monoclinic In₁₈N₂₀W in P2₁/m, no. 11 by DFT-r2SCAN → net spin moment 0.0 μ_B/atom
orthorhombic CdS₂ in Pnnm, no. 58 by DFT-r2SCAN → net spin moment 0.0 μ_B/atom
rhombohedral Ge₄Sb₃Si in R3m, no. 160 by optB86b-vdW → net spin moment 0.0 μ_B/atom
cubic MnNi₂Zn in Fm-3m, no. 225 by DFT-r2SCAN → net spin moment 1.2 μ_B/atom
triclinic Bi₇O₁₂Sb in P1, no. 1 by DFT-r2SCAN → net spin moment 0.0 μ_B/atom
tetragonal Pb₂Sn₇Te₁₀ in P4/mmm, no. 123 by r2SCAN+rVV10 → net spin moment 0.0 μ_B/atom
monoclinic Rh₂SnTe in P2₁/m, no. 11 by r2SCAN+rVV10 → net spin moment 0.0 μ_B/atom
orthorhombic Co₃GaSn₂Ta₃ in Imm2, no. 44 by DFT-r2SCAN (remark: the magnetic order is undecided) → net spin moment 0.0 μ_B/atom
Ba5Sb2O2 in P4/mmm by DFT-r2SCAN → net spin moment 0.0 μ_B/atom
YCuO2 in P21/m by r2SCANh → net spin moment 0.0 μ_B/atom
orthorhombic O₄SiV₂ in Imma, no. 74 by DFT-r2SCAN → net spin moment 0.0 μ_B/atom
tetragonal KNaRh₂Sn₅ in I4/mcm, no. 140 by DFT-r2SCAN → net spin moment 0.0 μ_B/atom
W2NiPt3 in C2/m by DFT-r2SCAN (remark: the magnetic order is undecided) → net spin moment 0.1 μ_B/atom
rhombohedral LiMgNaSbSe₄Tl in R3m, no. 160 by DFT-r2SCAN → net spin moment 0.0 μ_B/atom
YTi7N8 in Fm-3m by DFT-r2SCAN → net spin moment 0.0 μ_B/atom
LuCuS2 in P3m1 by DFT-PBEsol → net spin moment 0.0 μ_B/atom
orthorhombic Ag₄₈HgS₂₃ in Amm2, no. 38 by r2SCANh → net spin moment 0.0 μ_B/atom
calcite-type iron(III) borate by DFT-r2SCAN → net spin moment 0.0 μ_B/atom
Sc5O6 in C2/m by DFT-r2SCAN → net spin moment 0.0 μ_B/atom
rhombohedral C₈Cl₈KSc₈Ta₄ in R-3m, no. 166 by DFT-r2SCAN → net spin moment 0.0 μ_B/atom
hexagonal KSc₁₂Te₁₅ in P-62m, no. 189 by r2SCAN+rVV10 → net spin moment 0.0 μ_B/atom
tetragonal CuMg₁₅O₁₆ in I4/mmm, no. 139 by r2SCAN+U (remark: the magnetic order is undecided) → net spin moment 0.0 μ_B/atom
hexagonal BaTe₉Zr₈ in P-6m2, no. 187 by DFT-r2SCAN (remark: the magnetic order is undecided) → net spin moment 0.0 μ_B/atom
orthorhombic As₄Cu₈Li₂Mg₂S₁₃ in I222, no. 23 by DFT-r2SCAN → net spin moment 0.0 μ_B/atom